Calculated properties

α-cristobalite SiO2(101) with 4.9 single silanols per nm², surface O atom (bonded to Si, and to Si of the adsorbate; 0.1 Å above the adsorbate-free surface's top heavy atom) beside the adsorbed product of the step O-SiMe2(NMe2)* + N2O → O-SiMe(NMe2)(OMe)* + N2 (earlier: SiMe2(NMe2)2 binds at O-H and loses NMe2 as HNMe2), coverage 0.61 per nm² by r2SCAN+rVV10 (remark: the product may have lower forms) => bond length d(O-Si) 1.62 Å, surface–adsorbate O–Si bond length 1.63 Å